Computed values

Crystal & Space group & Case & Functional & Remark & Isotropic part of the ¹⁷O hyperfine tensor [MHz] & Anisotropic part b of the ¹⁷O hyperfine interaction (A∥ = a$_{iso}$ + 2b) [MHz] & Integrated spin magnetization in the atom's Voronoi volume [electrons] & Integrated s spin density inside the atomic PAW sphere [electrons] & Atomic p spin population ρ$_{p}$ (PAW sphere) [electrons] \\
\hline
orthorhombic Hf1 O2 & Pca2$_{1}$, No. 29 & Al–N defect pair ($\mathrm{Al_{Hf}}$–$\mathrm{N_{O}}$), charge -1, spin 1/2, on the O site with 3 Hf at a mean 2.10 Å, about C1 symmetry, nucleus: O with 1 Al at 1.99 Å and 2 Hf at 2.01 to 2.12 Å, 2.63 Å from the atom with the most spin & DFT-HSE06 & the electron may be partly the host's own & -7.09 & -3.98 & 0.021 & 0.001 & 0.018 \\